DFT results

According to PBEsol, Sc4TaC4 (space group C2/m) has a calculated band gap of 0.00 eV.

At the r2SCAN level, the (1 0 1) face of Cu3Se2 (copper selenide) (space group P-42_1m, tetragonal) shows a surface energy of 0.43 J/m².

At the r2SCAN level, TlCoFe2Te3 (thallium cobalt iron telluride) (space group P2_1/m, monoclinic) shows a bulk modulus of 34 GPa.

According to r2SCAN, Sc2W5B7 (scandium tungsten boride) (space group Cmcm, orthorhombic) has a volume of 10.8 Å³ per atom.

At the r2SCAN level, Co24OsPt23 (space group Cmmm) shows a magnetic moment of 1.24 μB per atom.

At the r2SCAN level, sillenite Bi12SiO20 shows a density of 9.07 g/cm³, an energy above competing phases of -13 meV/atom and a cohesive energy of 4.13 eV/atom. When it is measured, the density is 9.2 g/cm³ (sillenite).

According to r2SCAN, La2O2Te (space group I4/mmm, tetragonal) has a mean surface energy of the equilibrium shape of 0.72 J/m², a flatness of the equilibrium shape of 1.35, an elongation of the equilibrium shape of 1, a sphericity of the equilibrium shape of 0.90 and a formation energy of a 5 nm particle of -3.167 eV per atom.

According to r2SCAN, the (11-20) surface of Li4Zn3S5 (space group R3m) has a surface energy of 0.53 J/m².